When zircon-type LuPO4 (I41/amd) is calculated with r2SCAN, the mean Bader basin volume (Lu) is 11.2 Å³, the mean Bader basin volume (P) is 2.7 Å³ and the mean Bader basin volume (O) is 13.7 Å³.
When orthorhombic Ba2MnUTe5 (No. 36) is calculated with r2SCAN+rVV10, the net magnetic moment is 0.78 μB/atom.
We ran r2SCAN on Fe2Co (P21/m) and found that its states at the Fermi level per eV per atom of its element (Fe 3d) is 0.28 and its states at the Fermi level per eV per atom of its element (Co 3d) is 0.28.
When MgSO3 (R-3) is calculated with r2SCAN, the bulk over shear modulus is 1.98, the longitudinal sound speed is 6.70 km/s, the transverse sound speed is 3.68 km/s, the mean sound speed is 4.10 km/s, the Debye temperature is 537 K and the minimum lattice thermal conductivity is 1.5 W/(m K).
We ran r2SCAN on tetragonal Tb2Ti2O5S2 (No. 139) and found that its elastic constant (C11) is 270 GPa, its elastic constant (C12) is 91.2 GPa, its elastic constant (C13) is 103 GPa, its elastic constant (C33) is 188 GPa, its elastic constant (C44) is 50.8 GPa and its elastic constant (C66) is 115 GPa.
We ran r2SCAN+U on trigonal CrHfSnO6 (No. 163) and found that its electron mass (in the ab plane) is 1.6 m_e and its electron mass (along c) is 1.6 m_e.
When hexagonal La10Bi3Te3 (No. 189) is calculated with r2SCAN+rVV10, the wavelength (dip in reflectance) is 550 nm and the reflectance (dip in reflectance) is 28 %.
We ran r2SCAN on rhombohedral SrMg2Ni9 (No. 166) and found that its formation energy is -0.06 eV/atom.
When monoclinic K2PuO3 (No. 12) is calculated with r2SCAN+U, the site moments (Pu) is 3.62 μB.
When cubic Mg3HgSe4 (No. 215) is calculated with r2SCAN+rVV10, the bulk over shear modulus is 3.23, the longitudinal sound speed is 3.97 km/s, the transverse sound speed is 1.86 km/s, the mean sound speed is 2.09 km/s, the Debye temperature is 208 K and the minimum lattice thermal conductivity is 0.48 W/(m K).
When La3SI7 (P3m1) is calculated with r2SCAN+rVV10, the quadrupole coupling size (S) is 1.14 MHz and the highest NQR line (S) is 0.570 MHz.
When monoclinic Ba2Pd5B4 (No. 12) is calculated with r2SCAN, the mean interband ε2 from 800 to 2500 nm is 13.